First-principles data

[DFT (r2SCAN)] ordered BaPdTe0.5Se0.5 in C2/m (remark: doubtful: the gap is so narrow that the bands may be crossed or inverted): theoretical E_gap = 0.1 eV
[hybrid DFT (HSE06)] Al3AuY3Ge2 in P-62m: theoretical E_gap = 0.0 eV
[DFT (PBEsol)] K2AlO2F in P-3m1: theoretical E_gap = 4.3 eV
[hybrid DFT (HSE06)] ordered PbS0.4Se0.6 in R3m: theoretical E_gap = 1.4 eV